Computed values

Be3ZnAt8 (C2) by r2SCAN+rVV10 (remark: doubtful: it includes the strain energy of another functional's geometry) -> alloy formation enthalpy from the Ibam parent compounds BeAt₂ and ZnAt₂ 4.244 meV per atom